## NaLiTa2O6 [R3], Hf substituting for Ta (site 2 of 2), 1 in 8
DFT (r2SCAN) results
remark: doubtful
cell spin magnetic moment: 1 μB

## SiGe3N4O2 [P1]
MACE-MPA-0 (machine-learned potential) results
speed of sound (shear waves, polycrystal): 3.912 km/s
elastic-constant Debye temperature T_D: 539.1 K